At the harmonic transition-state theory on RPBE//rev-vdW-DF2 level, the reaction CHCHCHCHC* → CHCHCHC* + CH* on Ru(0001) shows a lg(k_fwd/s⁻¹) at 200 °C of 1.5, a lg(k_fwd/s⁻¹) at 300 °C of 3.6, a lg(k_fwd/s⁻¹) at 400 °C of 5.0 and a log10 of the reverse rate constant in s⁻¹ at 300 °C, per site at unit coverages of 1.5.
At the harmonic transition-state theory on optB88-vdW//rev-vdW-DF2 level, the reaction cyclo[C(CH3)(SiH)CHCHCHCH]* → (MeCp)* + SiH* on Sc/Si-terminated ScSi(010) (axes c < a < b) (remark: the same calculation in rev-vdW-DF2 missed its lab check on barriers; the program warned about an electronic state) shows a lg(k_fwd/s⁻¹) at 200 °C of 9.6, a lg(k_fwd/s⁻¹) at 300 °C of 10.0, a lg(k_fwd/s⁻¹) at 400 °C of 10.4 and a log10 of the reverse rate constant in s⁻¹ at 300 °C, per site at unit coverages of -3.9.
According to harmonic transition-state theory on RPBE//rev-vdW-DF2, the reaction EtCpH* → (EtCp)* + H* on Al-terminated RuAl(100) (EtCpH: 1-ethylcyclopentadiene) has a lg(k_fwd/s⁻¹) at 200 °C of 8.9, a lg(k_fwd/s⁻¹) at 300 °C of 9.7, a lg(k_fwd/s⁻¹) at 400 °C of 10.3, a log10 of the reverse rate constant in s⁻¹ at 300 °C, per site at unit coverages of 5.8 and a log10 of the fraction of gas-phase collisions with the surface that lead to reaction at 300 °C of -6.4.
According to harmonic transition-state theory on RPBE//rev-vdW-DF2, breakdown of NH2NH already adsorbed on N/Ti-terminated TiN(100) into NH2* and NH* has a lg(k_fwd/s⁻¹) at 200 °C of 5.4, a lg(k_fwd/s⁻¹) at 300 °C of 6.9, a lg(k_fwd/s⁻¹) at 400 °C of 7.9 and a log10 of the reverse rate constant in s⁻¹ at 300 °C, per site at unit coverages of -3.6.
At the harmonic transition-state theory on optB88-vdW//rev-vdW-DF2 level, CHCHCHCHCCC* dissociation to CCHCHCHCCC* + H* at the (110) surface of molybdenum (remark: the same calculation in rev-vdW-DF2 missed its lab check on barriers) shows a lg(k_fwd/s⁻¹) at 200 °C of 9.5, a lg(k_fwd/s⁻¹) at 300 °C of 10.2, a lg(k_fwd/s⁻¹) at 400 °C of 10.7 and a log10 of the reverse rate constant in s⁻¹ at 300 °C, per site at unit coverages of 5.4.
At the harmonic transition-state theory on RPBE//rev-vdW-DF2 level, the surface reaction CHCHCHCHC(CH)O* + O* ⟶ CHCHCHCHC(C)O* + OH* on the Ir(211) slab shows a log10 of the site-normalized forward rate constant in s⁻¹ at unit coverages, 200 °C of -2.4, a log10 of the site-normalized forward rate constant in s⁻¹ at unit coverages, 300 °C of 0.4, a log10 of the site-normalized forward rate constant in s⁻¹ at unit coverages, 400 °C of 2.3 and a log10 of the reverse rate constant in s⁻¹ at 300 °C, per site at unit coverages of -1.3.
At the harmonic transition-state theory on r²SCAN+rVV10//rev-vdW-DF2 level, the reaction Mo(NH2)I* → Mo(NH)I* + H* on Mo/N-terminated β-Mo2N(001) (remark: the same calculation in rev-vdW-DF2 missed its lab check on barriers; the program warned about an electronic state) shows a lg(k_fwd/s⁻¹) at 200 °C of 1.5, a lg(k_fwd/s⁻¹) at 300 °C of 3.6, a lg(k_fwd/s⁻¹) at 400 °C of 5.1 and a log10 of the reverse rate constant in s⁻¹ at 300 °C, per site at unit coverages of 1.5.
At the harmonic transition-state theory on optB88-vdW//rev-vdW-DF2 level, the reaction SiCl2* → SiCl* + Cl* on Ni(111) (remark: the same calculation in rev-vdW-DF2 missed its lab check on barriers) shows a lg(k_fwd/s⁻¹) at 200 °C of 11.0, a lg(k_fwd/s⁻¹) at 300 °C of 11.2, a lg(k_fwd/s⁻¹) at 400 °C of 11.4, a log10 of the reverse rate constant in s⁻¹ at 300 °C, per site at unit coverages of 7.1 and a log10 of the fraction of gas-phase collisions with the surface that lead to reaction at 300 °C of 0.0.
According to harmonic transition-state theory on r²SCAN+rVV10//rev-vdW-DF2, CCHCHCHCCHCHC* dissociation into CCHCHCHC* and CHCHC* on I-precovered Rh(111) (3.0 I/nm²) (supercell area of 1.01 nm²) (remark: the same calculation in rev-vdW-DF2 missed its lab check on clean surfaces' barriers; the slab's lower magnetic state isn't used) has a lg(k_fwd/s⁻¹) at 200 °C of 0.9, a lg(k_fwd/s⁻¹) at 300 °C of 3.2, a lg(k_fwd/s⁻¹) at 400 °C of 4.8 and a log10 of the reverse rate constant in s⁻¹ at 300 °C, per site at unit coverages of -1.6.
At the harmonic transition-state theory on RPBE//rev-vdW-DF2 level, the decomposition of chemisorbed or physisorbed CH3CCHCCH2 to surface-bound CH2CCHCCH2 and H on Al/Sc-terminated Al3Sc(111) shows a lg(k_fwd/s⁻¹) at 200 °C of 4.6, a lg(k_fwd/s⁻¹) at 300 °C of 6.1, a lg(k_fwd/s⁻¹) at 400 °C of 7.1 and a log10 of the reverse rate constant in s⁻¹ at 300 °C, per site at unit coverages of 8.2.
At the harmonic transition-state theory on r²SCAN+rVV10//rev-vdW-DF2 level, the reaction Rh(C2H4)(Cp)* → Rh(C2H4)* + (Cp)* on Al/Rh-terminated RhAl(110) (remark: the same calculation in rev-vdW-DF2 missed its lab check on barriers) shows a lg(k_fwd/s⁻¹) at 200 °C of 9.2, a lg(k_fwd/s⁻¹) at 300 °C of 10.0, a lg(k_fwd/s⁻¹) at 400 °C of 10.6 and a log10 of the reverse rate constant in s⁻¹ at 300 °C, per site at unit coverages of 9.8.
At the harmonic transition-state theory on rev-vdW-DF2 level, CH3O* → HCHO* + H* on the Si-terminated (10-11) surface of hexagonal MoSi2 (remark: this method missed its lab check on barriers; the surface itself rearranges) shows a lg(k_fwd/s⁻¹) at 200 °C of -2.6, a lg(k_fwd/s⁻¹) at 300 °C of 0.0, a lg(k_fwd/s⁻¹) at 400 °C of 1.9 and a log10 of the reverse rate constant in s⁻¹ at 300 °C, per site at unit coverages of 1.2.
According to harmonic transition-state theory on r²SCAN+rVV10//rev-vdW-DF2, the reaction W(N(CH3)2)2* + H* → W(N(CH3)2)* + HN(CH3)2* on W(110) (remark: the same calculation in rev-vdW-DF2 missed its lab check on barriers; no saddle was found on the path) has a log10 of the site-normalized forward rate constant in s⁻¹ at unit coverages, 200 °C of -11.9, a log10 of the site-normalized forward rate constant in s⁻¹ at unit coverages, 300 °C of -7.3, a log10 of the site-normalized forward rate constant in s⁻¹ at unit coverages, 400 °C of -4.0 and a log10 of the reverse rate constant in s⁻¹ at 300 °C, per site at unit coverages of 8.7.
According to harmonic transition-state theory on optB88-vdW//rev-vdW-DF2, loss of one Cl atom from adsorbed SiHCl3 to the surface, forming SiHCl2* and Cl*, on Si-terminated NbSi2(10-12) (remark: the same calculation in rev-vdW-DF2 missed its lab check on barriers; the path may rise further; only an estimate, as no saddle converged) has a lg(k_fwd/s⁻¹) at 200 °C of 10.7, a lg(k_fwd/s⁻¹) at 300 °C of 10.9, a lg(k_fwd/s⁻¹) at 400 °C of 11.1, a log10 of the reverse rate constant in s⁻¹ at 300 °C, per site at unit coverages of 3.1 and a log10 of the fraction of gas-phase collisions with the surface that lead to reaction at 300 °C of -1.0.
According to harmonic transition-state theory on r²SCAN+rVV10//rev-vdW-DF2, the reaction Rh(acac)3* → Rh(acac)2* + acac* on Si-terminated MnP-type RhSi(011) (axes b < a < c) precovered with 2.5 N(CH3)2 per nm² (1.58 nm² cell, acac: acetylacetonate) (remark: the same calculation in rev-vdW-DF2 missed its lab check on clean surfaces' barriers; a lower path may have been missed; may be too fast, as any rise to the separated fragments isn't counted) has a lg(k_fwd/s⁻¹) at 200 °C of 1.6, a lg(k_fwd/s⁻¹) at 300 °C of 3.1 and a lg(k_fwd/s⁻¹) at 400 °C of 4.2.
According to harmonic transition-state theory on r²SCAN+rVV10//rev-vdW-DF2, the step in which adsorbed TaBr5 and adsorbed AlH2 react to give adsorbed TaBr4 and adsorbed AlH2Br on Al-terminated Al3Ta(110) (remark: the same calculation in rev-vdW-DF2 missed its lab check on barriers; only an estimate, as no saddle converged) has a log10 of the site-normalized forward rate constant in s⁻¹ at unit coverages, 200 °C of 11.8, a log10 of the site-normalized forward rate constant in s⁻¹ at unit coverages, 300 °C of 11.9, a log10 of the site-normalized forward rate constant in s⁻¹ at unit coverages, 400 °C of 12.0 and a log10 of the reverse rate constant in s⁻¹ at 300 °C, per site at unit coverages of -1.6.